First-principles data

r²SCAN+rVV10 run on LuAgS₂(0 0 1) slab in I4₁/amd finished: surface energy = 0.7 J/m²
r²SCAN run on Ce2Ni3Ga5 in Ibam finished: volume = 17 Å³ per atom
r²SCAN+rVV10 run on Nb₂Te₃ in C2/m, Cᵢ defect finished: binding energy of one added C atom = -2.03 eV, volume that one added C atom takes up = 15.6 Å³, change of the cell's net moment with one C atom added = 0.00 μB
the study of a defect in DD-RSH-CAM (with r²SCAN's lattice and size correction) run on silver thioarsenate in Pmn2₁, Liᵢ defect finished: defect's donor level by DD-RSH-CAM, below the conduction-band bottom = 0.29 eV, defect's acceptor level by DD-RSH-CAM, above the valence-band top = 1.94 eV, defect's deepest level by DD-RSH-CAM, from the nearer band edge = 0.29 eV
r²SCAN run on SrZnGe in P63/mmc finished: bulk modulus = 51 GPa
r²SCAN+U run on 9R-barium manganite(101̄1) slab finished: adsorption energy of H on an anion = -1.27 eV
HSE06 run on LiBC in P63/mmc finished: theoretical band gap = 1.6 eV
r²SCAN run on Cu7Ag2 in I4/mmm finished: formation energy = 0.1 eV per atom
r²SCAN+U run on Nd4NiMn3O12 in P-1 finished: volume = 12 Å³ per atom
r²SCAN run on Nb12Fe12GeSi23 in Pm, no spin finished: volume = 13 Å³ per atom
r²SCAN+rVV10 run on ordered Cd₀.₅Zn₀.₅GeAs₂ in I4̄ finished: density = 5.48 g/cm³, energy above competing phases = 10 meV/atom, cohesive energy = 3.09 eV/atom
r²SCAN run on Sc₆Ru₅Sn in Immm finished: volume = 17 Å³ per atom